## vacant O site near the boundary between non-crystalline HfO2 and non-crystalline Al2O3, 4.2 Å into the amorphous Al2O3 from interface 2, at a site bonded to 3 Al
r2SCAN meta-GGA results
remark: one site in one model; a metastable level in HSE06; the same calculation in HSE06 missed its lab check
ε(+1/0) − E_VBM, a-HfO2: 2.35 eV